DFT results

crystal	method	density [g/cm³]	energy above competing phases [meV/atom]	states at Fermi level [per eV per atom]	lab value
pilsenite (Bi4Te3)	optB86b-vdW	8.39	-17	0.02	density 8.45 g/cm³ (pilsenite)